Simulation summary

Experimentally, unstrained ZrS3 (monoclinic, P21/m) has an optical gap of 2.17 eV (single crystal, optical transmission). With GLLB-SC, we obtain for ZrS₃ [P2₁/m] (+3% uniaxial strain along [010]) a computed energy band gap of 2.40 eV.
With HSE06, we obtain for Ti₂RhPtGa₂ [P6̄m2] (+2.4% biaxial strain in the (0001) plane) a computed energy band gap of 0.00 eV.